Computed values

| Compound | Space group | Method | Result |
|---|---|---|---|
| tetragonal KLaCr2O6 (potassium lanthanum chromium oxide) | #123 | DFT-HSE06 | largest on-site spin moment 1.773 μ_B |
| trigonal InY2AlN4 (indium yttrium aluminum nitride) | #156 | HSE06@PBE | computed direct band gap 2.086 eV |